Computed values

DFT-PBEsol predicts that NaLiTaNbO6 [R3] (remark: doubtful) has a conduction-band effective mass of 2.89 m₀.